amorphous InGaZnO4 (a-InGaZnO4), O atom (bonded to 1 In, 1 Ga and 2 Zn at 1.95 to 2.17 Å), quenched, defect-free, sample ID 7 / HSE06 on r2SCAN geometries (remark: such values missed their lab check; a learned potential made the glass) / quadrupole coupling C_Q of ¹⁷O 1.81 MHz